With transition-state theory on optB88-vdW//r2SCAN+rVV10 (no better than guessing on published processes), we obtain for the initial uptake of HfCl4 after the inhibitor butyltrihydroxysilane (100 Pa; a full layer wherever it stays) on bare W(110) versus amorphous SiO2 with 4.1 OH per nm² (precursor at 10 Pa) (remark: r2SCAN+rVV10 missed its lab check on sticking probabilities; first steps on ideal surfaces, not a film's selectivity; one patch of a glass that a learned potential made; the limits are for a further step that takes 1 s or no time; the slab has a lower form; this approach missed its lab check on selectivity; uptake on SiO2 may be too high; uptake on W(110) is rough) a lower limit of log10 of the uptake rate on W(110) over that on SiO2 (250 °C) of -34.3, a lower limit of log10 of the uptake rate on W(110) over that on SiO2 (350 °C) of -29.7, a upper limit of log10 of the uptake rate on W(110) over that on SiO2 (250 °C) of -17.9 and a upper limit of log10 of the uptake rate on W(110) over that on SiO2 (350 °C) of -15.8.